Simulation summary

Task: estimate the r²SCAN result for orthorhombic In4HfMg2 in No. 65.
Answer: magnitude of e²qQ/h at the Hf site 797 MHz and highest pure quadrupole resonance frequency of hafnium 163 MHz

Q: What does r²SCAN give for Nb4SiBi2 in I4/mcm?
A: The mean Bader charge on niobium atoms is 0.68 e, the mean Bader charge on silicon atoms is -1.10 e and the mean Bader charge on bismuth atoms is -0.81 e.